Computed values

Compound & Space group & Case & Functional & Remark & Result \\
\hline
monoclinic Ga1 In1 O4 Zn1 & P2/m & chromium at the gallium position, cation-ordered cell, M = 2 μB at charge +1, M = 3 μB at charge 0 & DD-r2SCAN + one-dimensional multiphonon theory with HSE06 coupling & such values missed their lab check badly, and real capture can be far faster & direct multiphonon capture cross-section at 300 K (hole capture at charge 0) 4.8e-17 cm² \\
the gas-phase reaction Ni(CH2CHCH2)Cp → Ni(CH2CHCH2) + Cp & - & - & optB88-vdW//PBE0-D3(BJ) & not checked against measurements & reaction enthalpy at 298 K 389.5 kJ/mol \\
a-In–Ga–Zn–O with cation ratio In:Ga:Zn = 4:1:1 & - & In atom (bonded to 6 O; 3.17 Å from the defect) at interstitial H (charge -1; as a hydroxyl; nearest metals Ga at 2.4 Å, In at 2.6 Å, In at 2.7 Å, In at 2.8 Å and In at 3.2 Å) & HSE06 on r2SCAN geometries & such values missed their lab check, which had only other elements; a learned potential made the glass; metals trap two of the electrons, and in HSE06 such forms are almost never as stable as charge +1; includes a lasting rearrangement of the glass & quadrupole coupling C_Q of ¹¹⁵In -297 MHz \\
beta-Si3N4 & P63/m & interstitial O, in its lowest form at each charge & r2SCAN meta-GGA & a doubtful state; not checked against measurements & lowest principal value of the elastic dipole (positive if it expands the crystal) (charge -2, Fermi level at the valence band top) -0.7 eV; middle principal value of the elastic dipole (positive if it expands the crystal) (charge -2, Fermi level at the valence band top) 2.9 eV; highest principal value of the elastic dipole (positive if it expands the crystal) (charge -2, Fermi level at the valence band top) 16.2 eV \\
4H-SiC & P6_3mc & palladium at the silicon position, at a hexagonal (h) Si lattice site, total spin moment 1 μB in the +1 charge state and 2 μB in the 0 charge state & r2SCAN meta-GGA & such values missed their lab check & relaxation energy (charge +1, from the geometry of charge 0) 0.24 eV; Huang Rhys factor (charge +1, from the geometry of charge 0) 3.7; effective phonon energy (charge +1, along the +1/0 configuration coordinate) 51 meV; relaxation energy (charge 0, from the geometry of charge +1) 0.25 eV; Huang Rhys factor (charge 0, from the geometry of charge +1) 3.7; effective phonon energy (charge 0, along the +1/0 configuration coordinate) 55 meV \\
t-phase (P42/nmc) Hf0.5Zr0.5O2 with Al and Ge dopants on 6.25% and 3.12% of the cation sites and compensating vacancies on 1.56% of the O sublattice & - & stress-free, Zr15Hf14Al2GeO63 SQS supercell, one configuration & DFT-LDA & the same calculation in r2SCAN+rVV10 missed its lab check; the tetragonal cell is distorted, and is tetragonal only on average & mean static permittivity (at fixed strain) 27.7; lowest principal static permittivity (at fixed strain) 19.9; middle principal static permittivity (at fixed strain) 30.4; highest principal static permittivity (at fixed strain) 32.9 \\
Cl adsorbed on clean Al(111), coverage 4.8 nm⁻² & - & surface area of 0.83 nm² per cell & r2SCAN+rVV10 & a rebuilt layer, which a real surface needn't reach; this method missed its lab check on level shifts & work function 5.19 eV; change in work function from the unmodified surface 1.00 eV \\
Y,Si-codoped m-ZrO2 (P21/c), 6.25% Y and 3.12% Si per cation site, compensating V_O on 1.56% of O sites & - & stress-free, Zr29Y2SiO63 SQS supercell, one configuration & r2SCAN+rVV10 & not checked against measurements & calculated band gap (counting any defect levels) 4.18 eV \\
CH3C(CH2)CH2 adsorbed on the Si-terminated (112) surface of tetragonal WSi2 & - & - & rev-vdW-DF2 & - & net Bader charge on the adsorbate -1.62 e; work function change on adsorption (one adsorbate per 1.24 nm²) -0.41 eV; highest harmonic wavenumber of the adsorbate 3001 cm-1 \\
amorphous gallium zinc oxide with an atomic Ga:Zn ratio of 1:5 & - & Ga atom (neighbours O at 1.80, 1.83, 1.85 and 1.86 Å; nearest metal Zn at 2.76 Å), quenched sample no. 1, free of defects & r2SCAN ΔSCF & not checked against measurements; a learned potential made the glass & core-level Ga 2p binding-energy shift (relative to its element's mean in the defect-free film) -0.29 eV \\
electron-impact ion-pair formation from gas-phase SeI2 giving SeI⁺ and I⁻ & - & - & PBE0-D3(BJ)//ωB97X-D3(BJ) & not checked against measurements & thermochemical threshold energy at 0 K 7.34 eV \\
methylated amorphous SiO2 (a model of SiOCH), with 2.8 Si-CH3 and 1.4 OH per nm² & - & reaction [C4H12NSi]* + RuCpEt(CO)2 → [C4H12NSi]Ru(C5H5)Et(CO)* + CO (RuCpEt(CO)2 = dicarbonyl(cyclopentadienyl)(ethyl)ruthenium) at a full inhibitor layer of bis(dimethylamino)dimethylsilane (bound by SiMe2(NMe2)2 + H* → SiC4H12N* + C2H7N; 0.7 per nm²), 1.45 nm² cell & optB88-vdW//r2SCAN+rVV10 & not checked against measurements; one patch of a glass that a learned potential made; the slab may have a lower form & reaction energy (from the separated reactants to the adsorbed products) 1.13 eV; reaction energy (from the separated reactants to the separated products) 1.14 eV \\
magnesium- and silicon-codoped wurtzite AlN, with 16.7% and 16.7% of cation sites occupied, respectively & - & (0001)-oriented film at -1% biaxial strain, single Al32Mg8Si8N48 special quasirandom structure, monodomain & DFT (PBEsol) & not checked against measurements & elastic constant C11 364 GPa; elastic constant C12 142 GPa; elastic constant C13 105 GPa; elastic constant C33 347 GPa; elastic constant C44 99 GPa \\
gaseous gallium tribromide (GaBr3) & - & Ga atom (bonded to 3 Br), molecule in vacuo & HSE06 ΔSCF on r2SCAN+rVV10 geometries & its lab check passed, but lacked some of these elements & core-level Ga 2p3/2 binding-energy shift (relative to Ga bonded to 3 C in gaseous GaMe3) 2.69 eV \\
the gas-phase reaction SiH2I2 + NH3 → SiHI2(NH2) + H2 & - & - & transition-state theory on PBE0-D3(BJ) & not checked against measurements; the barrier from the reactants' complex may be much higher & log10 of the rate per molecule in s⁻¹ under 100 Pa of the co-reactant (200 °C) -11.6; log10 of the rate per molecule in s⁻¹ under 100 Pa of the co-reactant (300 °C) -9.1; log10 of the rate per molecule in s⁻¹ under 100 Pa of the co-reactant (400 °C) -7.3 \\
otherwise H-terminated Si(110) & - & reaction Ge2H5* → GeH* + GeH4(g) (elimination from an adsorbed fragment; the group's GeH3 leaves with one of its own H atoms) at two bonded surface atoms (Si-Ge2H5 and Si-H), A = 1.25 nm² per surface cell & r2SCAN+rVV10 & not checked against measurements & reaction energy (to the separated products) 1.69 eV; reaction energy (to the adsorbed products, before desorption) 1.39 eV; desorption energy of the gaseous product 0.30 eV \\
amorphous Ga2O3 & - & O atom (bonded to 3 Ga; 2.66 Å from the defect) at interstitial H (charge -1; as H on metal; nearest metals Ga at 1.5 Å, Ga at 2.9 Å, Ga at 2.9 Å, Ga at 3.0 Å and Ga at 3.0 Å) & HSE06 on r2SCAN geometries & such values missed their lab check; a learned potential made the glass; usually not the lowest form at this charge; includes a lasting rearrangement of the glass & quadrupole coupling C_Q of ¹⁷O -5.32 MHz \\
the aqueous cleavage of the Si-Ge bond of SiH(GeH3)(SiH3)-GeH3 (a cluster model of SiGe) by OH⁻ & - & 3 further explicit waters, etchant at 1 mol/L, direct path with no adduct & ωB97M-V/SMD//B3LYP-D4 & this method missed its lab check & electronic energy of the reactant complex relative to the separated reactants -21.8 kJ/mol; electronic energy of the first transition state relative to the separated reactants (Si-O forms, Si-Ge breaks and H transfer) 3.8 kJ/mol; electronic energy of the intermediate relative to the separated reactants (with the bond broken and a new group on the center) -39.1 kJ/mol; electronic energy of the second transition state relative to the separated reactants (H transfer) -15.7 kJ/mol; electronic energy of the product complex relative to the separated reactants -100.7 kJ/mol \\
cubic Mo & Im-3m & [110] tensile deformation with full transverse and shear relaxation & r2SCAN meta-GGA & past the first instability in r2SCAN & distance between the Mo-Mo neighbours that the load stretches most (at 22.5% tensile strain) 3.129 Å; distance between the Mo-Mo neighbours that the load stretches most (at 25% tensile strain) 3.176 Å; distance between the Mo-Mo neighbours that the load stretches most (at 27.5% tensile strain) 3.223 Å; distance between the Mo-Mo neighbours that the load stretches most (at 30% tensile strain) 3.270 Å; distance between the Mo-Mo neighbours that the load stretches most (at 32.5% tensile strain) 3.317 Å; distance between the Mo-Mo neighbours that the load stretches most (at 35% tensile strain) 3.365 Å \\
C & Fd-3m & Mg on C's site, charge +1, spin 3/2, about Td symmetry, nucleus: C with 4 C at 1.52 to 1.54 Å, 3.69 Å from the atom with the most spin, mean of 12 alike & r2SCAN on HSE06 geometries & in a test radical the isotropic part was over 25% off the all-electron value & isotropic ¹³C hyperfine coupling a 2.09 MHz; axial ¹³C hyperfine coupling b (A∥ = a + 2b) 0.63 MHz \\
a 4-layer stack of WSe2 in AbA BcB CbC BcB stacking & - & sites lettered from the bottom, anions in capitals & DFT-LDA & not checked against measurements & mean electrostatic potential at layer 2's atoms minus layer 1's (from the bottom) -50.6 mV; mean electrostatic potential at layer 3's atoms minus layer 2's (from the bottom) -1.3 mV; mean electrostatic potential at layer 4's atoms minus layer 3's (from the bottom) -13.2 mV \\
solid Ga(C8H20N3)Cl2 (C8H20N3 has SMILES CN(C)CC[N-]CCN(C)C) & - & molecular crystal, space group P21/c, 4 formula units per primitive cell, an ordered model of a disordered crystal & rev-vdW-DF2 & - & density 1.530 g/cm³; lattice constant along the unique axis 13.657 Å \\
Pca2₁ ZrO2 with 6.25% Sc on cation sites, compensated by vacancies on 1.56% of O sites & - & ε = +3% (biaxial), (001) film, Zr30Sc2O63 SQS supercell, uniform P reversal, spacer and polar layers trading places & DFT-LDA & not checked against measurements & energy of the reversed state relative to the start, with the dopants left in place 6.1 meV per formula unit; spontaneous polarization (half the charge switched along c) 42.5 μC/cm² \\
gas-phase reaction ZnCl2(C2H4) → ZnCl2 + C2H4 & - & - & a collision-limit estimate on r2SCAN-D4//PBE0-D3(BJ) & not checked against measurements; a ligand is only loosely held & log10 of an upper bound on the high-pressure rate constant in s⁻¹ (200 °C) 12.1; log10 of an upper bound on the high-pressure rate constant in s⁻¹ (300 °C) 12.8 \\